compound & functional & remark & result \\
\hline
orthorhombic SrHfO$_3$(010) on a rhombohedral CuGaO$_2$(01$\bar{1}$2) substrate & r2SCAN+rVV10 & - & work of separation (WoS) 1.68 J/m^2; minimum distance across the interface d$_{min}$ 1.97 Å; interfacial dipole -1.45 eV \\
orthorhombic BiVO$_4$(010) on an orthorhombic Si$_2$N$_2$O(110) substrate & r2SCAN+rVV10 & - & work of separation (WoS) 2.23 J/m^2; minimum distance across the interface d$_{min}$ 1.65 Å; interfacial dipole -0.02 eV \\
cubic TiIr$_3$(110) on an orthorhombic LaRhO$_3$(100) substrate & r2SCAN+rVV10 & this method failed a lab check: work of separation & work of separation (WoS) 3.23 J/m^2 \\
I4122 CdAs2(100) on R-3m Bi2Se3(0001) & r2SCAN+rVV10 & - & work of separation (WoS) 0.29 J/m^2; minimum distance across the interface d$_{min}$ 2.76 Å; interfacial dipole -0.33 eV \\
Fm-3m Au(110) on Pnma MoO3(100) & r2SCAN+rVV10 & this method failed a lab check: work of separation & work of separation (WoS) 0.53 J/m^2 \\
hexagonal TaB$_2$(10$\bar{1}$1) on a cubic Nb$_3$Sn(110) substrate & r2SCAN+rVV10 & - & work of separation (WoS) 4.32 J/m^2; minimum distance across the interface d$_{min}$ 2.23 Å; work function of the film minus that of the substrate 0.82 eV \\
tetragonal Ba$_2$Nb$_5$O$_9$(001) on an orthorhombic BiCuS$_2$(001) substrate & r2SCAN+rVV10 & this method failed a lab check: work of separation & work of separation (WoS) 1.03 J/m^2 \\
I4/mmm MoSi2(001) on I-42m Cu2CdSiTe4(001) & r2SCAN+rVV10 & this method failed a lab check: work of separation & work of separation (WoS) 1.24 J/m^2 \\